DFT results

| Compound | Case | Theory | Remark | Adsorbate binding energy Eb (more negative = stronger binding) [eV] |
|---|---|---|---|---|
| SbI3 on α-cristobalite SiO2(101) with 4.9 single silanols per nm² | associative (non-dissociative) adsorption at 0.61 nm⁻² | rev-vdW-DF2//r2SCAN+rVV10 | the same calculation in r2SCAN+rVV10 missed its lab check | -0.67 |